| compound | symmetry | system | method | remark | result |
|---|---|---|---|---|---|
| Ba2CuO2Cl | R-3m, #166 | +2% biaxial strain in the (0001) plane, other dimensions held | PET-OMat-S (machine-learned potential) | - | strain energy Es 6.392 meV atom⁻¹; average in-plane stress (tensile positive) 1.881 GPa |
| GaBNP | P-6m2, #187 | -1.2% biaxial strain in the (0001) plane | CHGNet 0.3.0+D3(BJ) (machine-learned potential) | - | strain energy Es 5.644 meV atom⁻¹; average in-plane stress (tensile positive) -5.278 GPa |
| SnGeO4 | P2/c, #13 | -3.6% biaxial strain in the (100) plane | rigid-ion Morse (force field) | - | strain energy Es 38.09 meV atom⁻¹; average in-plane stress (tensile positive) -16.91 GPa |
| Y2ScInN4 | Cm | -1% biaxial strain in the (001) plane | PBEsol | - | strain energy Es 2.948 meV atom⁻¹; average in-plane stress (tensile positive) -3.682 GPa |
| ZrTiN2 | P2/m, #10 | -1.2% uniaxial strain along [001] | MACE-MPA-0 (machine-learned potential) | - | strain energy Es 1.451 meV atom⁻¹; applied uniaxial stress (σ > 0 for tension) -3.521 GPa |
| HfTiV2O8 | Imm2, #44 | +1.6% biaxial strain in the (001) plane, other dimensions held | PET-OMat-S (machine-learned potential) | - | strain energy Es 7.860 meV atom⁻¹; average in-plane stress (tensile positive) 6.703 GPa |
| B2 FeAl | - | +1.2% biaxial strain in the (001) plane | MEAM (force field) | - | strain energy Es 1.203 meV atom⁻¹; average in-plane stress (tensile positive) 1.318 GPa |
| InGa3S4 | P3m1, #156 | -1.5% uniaxial strain along [1-100] | PBE+D3(BJ) | - | strain energy Es 1.529 meV atom⁻¹; applied uniaxial stress (σ > 0 for tension) -1.365 GPa |
| ZnSnN2 | R3m | +2% biaxial strain in the (0001) plane, other dimensions held | PBEsol | - | strain energy Es 11.28 meV atom⁻¹; average in-plane stress (tensile positive) 6.593 GPa |
| Y2GeSiO7 | Cm, #8 | +1% biaxial strain in the (010) plane | PBE | - | strain energy Es 1.698 meV atom⁻¹; average in-plane stress (tensile positive) 2.089 GPa |
| VTa2NbO8 | Cmmm, #65 | -2% biaxial strain in the (010) plane | PBEsol | doubtful | strain energy Es 16.86 meV atom⁻¹ |
| L12 Fe3Ni | Pm-3m, #221 | -3.6% biaxial strain in the (111) plane | PET-OMat-S (machine-learned potential) | - | strain energy Es 44.82 meV atom⁻¹; average in-plane stress (tensile positive) -22.30 GPa |
| Fe6PtNi | P4/mmm, #123 | -1.5% biaxial strain in the (110) plane | EAM (force field) | doubtful: it relaxed to a cell whose proportions differ from the given one's by over 8% | strain energy Es 2.985 meV atom⁻¹; average in-plane stress (tensile positive) -2.725 GPa |
| Ni3Ag3Al2 | Pmm2, #25 | +1% biaxial strain in the (001) plane | PET-OMat-S (machine-learned potential) | - | strain energy Es 1.292 meV atom⁻¹; average in-plane stress (tensile positive) 1.453 GPa |
| PbSi4C5 | R3m, #160 | +0.5% uniaxial strain along [0001] | PET-OMat-S (machine-learned potential) | - | strain energy Es 0.375 meV atom⁻¹; applied uniaxial stress (σ > 0 for tension) 2.027 GPa |
| InGaSb2 | P3m1 | +2% uniaxial strain along [11-20] | PET-OMat-S (machine-learned potential) | - | strain energy Es 2.105 meV atom⁻¹; applied uniaxial stress (σ > 0 for tension) 1.035 GPa |
| FeO | Fm-3m, #225 | +2.25% shear strain between [110] and [001] | PET-OMat-S (machine-learned potential) | - | strain energy Es 0.758 meV atom⁻¹; shear stress 1.056 GPa |
| Pt2GaBi | Pmmn, #59 | -3% biaxial strain in the (001) plane | PBEsol | doubtful | strain energy Es 17.15 meV atom⁻¹ |
| Mn3Ni6InGa2 | P-3m1 | +1.2% biaxial strain in the (0001) plane | MACE-MPA-0 (machine-learned potential) | - | strain energy Es 3.439 meV atom⁻¹; average in-plane stress (tensile positive) 3.504 GPa |
| GeS | - | freestanding sheet, +0.5% biaxial strain in its plane | PBEsol | - | strain energy Es 0.393 meV atom⁻¹; average in-plane stress σ2D (+ tensile, − compressive) 0.338 N/m |
| ZrSe2 | P-3m1, #164 | -3% uniaxial strain along [11-20] | GFN1-xTB (tight binding) | doubtful: it relaxed to a cell whose proportions differ from the given one's by over 8% | strain energy Es 5.184 meV atom⁻¹; applied uniaxial stress (σ > 0 for tension) -2.308 GPa |
| Fe3Ni2 | P4/mmm | +1.5% biaxial strain in the (100) plane | EAM (force field) | - | strain energy Es 4.202 meV atom⁻¹; average in-plane stress (tensile positive) 3.839 GPa |
| Ba2ZrPbO6 | P4/mmm, #123 | -1.5% uniaxial strain along [001] | PBEsol | - | strain energy Es 2.855 meV atom⁻¹; applied uniaxial stress (σ > 0 for tension) -3.878 GPa |
| BiSbSeTe2 | - | freestanding sheet, +4.5% uniaxial strain in its plane, at right angles to a shortest lattice vector | PET-OMat-S (machine-learned potential) | - | strain energy Es 9.697 meV atom⁻¹; uniaxial stress (tension positive) 2.159 N/m |